Formula  Case  Functional  Remark  Result
4H-SiC  Pt-for-C substitution, 4H, C(k) site, q = +2  HSE06 hybrid DFT  from a small supercell, whose images affect the defect strongly  distance between Pt and its 3 nearest Si neighbours 2.25 Å; Pt–Si bond-stretching force constant (3 nearest Si neighbours) 14.1 eV/Å²; d(Pt–Si) for the 4th nearest Si atom 2.34 Å; spring constant along the line from platinum to the 4th closest silicon atom 9.5 eV/Å²
alpha-Al2O3  vacant Al site paired with a F-for-O substitution, charge -1, spin 1/2, about C1 symmetry, nucleus: O with 3 Al at 1.87 to 1.94 Å, with the most spin  HSE06 hybrid DFT  -  isotropic part of the ¹⁷O hyperfine tensor -53.1 MHz; anisotropic ¹⁷O hyperfine coupling constant b (A∥ = a + 2b) -123 MHz; ¹⁷O quadrupolar coupling constant CQ -13.2 MHz; nuclear quadrupole coupling asymmetry η 0.22; atomic spin population (Voronoi partitioning) 0.795 electrons; atomic s spin population ρs (PAW sphere) 0.012 electrons